crystal, space group, functional, remark, ΔH_mix relative to Hf2NbSe6 (R-3) and Ti2NbSe6 (R-3) [meV per atom]
HfTiNbSe6, "R3, no. 146", HSE12s, doubtful: it includes the strain energy of another functional's geometry, 7.285